Simulation summary

Compound	Symmetry	System	Functional	Mean density of states in a window of roughly ±0.2 eV centred on E_F [states/eV per atom]
Nb₇Au	P4/mmm, tetragonal	external pressure of 8 GPa	LDA (VWN)	0.878
Ta₂MoN₃	R32, rhombohedral	-	TPSS	0.405